Calculations on holes in SrGa₂O₇B₂ (R32) with r2SCAN+SOC (remark: The holes are so heavy that they may hop rather than move in bands, which the calculation assumes) yield a Seebeck coefficient at 600 K (doping 1e+18 per cm³) of 847 μV/K, a Seebeck coefficient at 600 K (doping 1e+19 per cm³) of 649 μV/K, a Seebeck coefficient at 600 K (doping 1e+20 per cm³) of 450 μV/K and a Seebeck coefficient at 600 K (doping 1e+21 per cm³) of 249 μV/K. Calculations on holes in ErNaS₂ (R3̄m) with r2SCAN+SOC yield a Seebeck coefficient at 600 K (doping 1e+18 per cm³) of 674 μV/K, a Seebeck coefficient at 600 K (doping 1e+19 per cm³) of 477 μV/K, a Seebeck coefficient at 600 K (doping 1e+20 per cm³) of 291 μV/K and a Seebeck coefficient at 600 K (doping 1e+21 per cm³) of 143 μV/K.